DFT results

crystal; functional; remark; result
formation of TaCl* and HCl* from TaCl2* and H* on the nitrogen-terminated (10-11) facet of ε-TaN; harmonic transition-state theory on r2SCAN+rVV10//rev-vdW-DF2; "the same calculation in rev-vdW-DF2 missed its lab check on barriers; freeing the products takes more than this barrier; probably too high; only an estimate, as no saddle converged; a reactant or product has no intact minimum"; "log10 k_fwd (s⁻¹ per site, unit coverages) at 200 °C -18.2; log10 k_fwd (s⁻¹ per site, unit coverages) at 300 °C -12.2; log10 k_fwd (s⁻¹ per site, unit coverages) at 400 °C -8.1"
CCHCHCC* → CHCHC* + C2* on Al/Sc-terminated Al3Sc(111); harmonic transition-state theory on RPBE//rev-vdW-DF2; the surface itself rearranges; "log10 kf(200 °C) in s⁻¹ -1.9; log10 kf(300 °C) in s⁻¹ 0.6; log10 kf(400 °C) in s⁻¹ 2.3; log10 of the backward rate constant in site⁻¹ s⁻¹ at 300 °C and unit coverages 3.2"